Calculated properties

Crystal; System; Functional; Remark; Bader charge of the attacked Hf [e]; Bader charge of the leaving O [e]; Bader charge of the molecule's N [e]; Bader charge of the transferred H [e]
amorphous HfAl2O5; reaction Hf-O + NH3 → Hf-NH2 + H-O of one molecule with one Hf-O bond, at one 1.96 Å bond picked for a low product, with the attacked Hf bonded to 6 O, and the leaving O to 2 Hf at an angle of 139° to the bond, with the molecule beside it, before it reacts; r2SCAN+rVV10; "a learned potential made the glass; other bonds change too"; 2.62; -1.25; -1.31; 0.43